We ran r2SCAN on AlGaB2N4 (Amm2) (+2% uniaxial strain along [001]) and found that its cell volume per atom is 8.3 Å^3/atom.
When a free-standing 2D crystal of MoTe₂ is calculated with r2SCAN, the calculated energy band gap is 1.13 eV.